Calculated properties

When Ba4Zn3Al (space group Pmm2, orthorhombic) is calculated with DFT (PBEsol), the ΔE_f is -0.15 eV per atom.
When PbGe3SSe3 (space group Cm, monoclinic) (uniaxial strain ∥ [010]: -0.75%) is calculated with hybrid DFT (HSE06), the calculated E_gap is 0.75 eV.
We ran hybrid DFT (HSE06) on Ba3As2S8 (space group P-3m1, trigonal) (-0.75% (0001) biaxial strain) and found that its CBM effective mass is 0.40 m_0.
When Pd4Ag5 (space group C2/m) (-1.5% biaxial strain in the (001) plane) is calculated with EAM (force field), the atomic volume is 15.7 A^3/atom.